First-principles data

1. K2Au2ZrTe4 (C222): TASK threshold energy for strong absorption (10 per micrometer) 2.015 eV, power reflection coefficient at 589 nm 32.28 %, n(589 nm) 3.497, k (589 nm) 0.656, n(193 nm) 2.067, k (193 nm) 1.205
2. SrMgO4 (C2): mBJ threshold energy for strong absorption (10 per micrometer) 6.069 eV, power reflection coefficient at 589 nm 5.781 %, n(589 nm) 1.633, k (589 nm) 0.000, n(193 nm) 1.874, k (193 nm) 0.202
3. In3GaAl2As6 (Cm): hybrid DFT (HSE06) threshold energy for strong absorption (10 per micrometer) 2.549 eV, power reflection coefficient at 589 nm 30.50 %, n(589 nm) 3.455, k (589 nm) 0.198, n(193 nm) 1.884, k (193 nm) 2.655
4. BaCaMo2O8 (I-4): SCAN threshold energy for strong absorption (10 per micrometer) 4.400 eV, power reflection coefficient at 589 nm 13.55 %, n(589 nm) 2.165, k (589 nm) 0.000, n(193 nm) 2.107, k (193 nm) 0.616
5. Ni2In-type SrF2, 12 GPa: hybrid DFT (HSE06) threshold energy for strong absorption (10 per micrometer) 9.962 eV, power reflection coefficient at 589 nm 4.542 %, n(589 nm) 1.542, k (589 nm) 0.000, n(193 nm) 1.616, k (193 nm) 0.000; vs measured: SrF2 (Fm-3m): refractive index 1.438 (single crystal, at 589 nm, undoped, refractometer)
6. orthorhombic GeS (Pnma): r2SCAN+rVV10 threshold energy for strong absorption (10 per micrometer) 2.147 eV, power reflection coefficient at 589 nm 39.34 %, n(589 nm) 4.332, n(193 nm) 1.583, k (193 nm) 2.797; vs measured: refractive index 3.48 (at 589 nm)
7. SnSeO5 (C2/c), 6 GPa: LAK threshold energy for strong absorption (10 per micrometer) 4.566 eV, power reflection coefficient at 589 nm 9.451 %, n(589 nm) 1.888, k (589 nm) 0.000, n(193 nm) 2.043, k (193 nm) 0.428
8. CaMoO4 (P4/nbm): MS-PBEl threshold energy for strong absorption (10 per micrometer) 3.991 eV, power reflection coefficient at 589 nm 15.56 %, n(589 nm) 2.303, k (589 nm) 0.000, n(193 nm) 2.227, k (193 nm) 0.663; vs measured: CaMoO4 (powellite, tetragonal, I41/a): refractive index 1.974 (at 589 nm)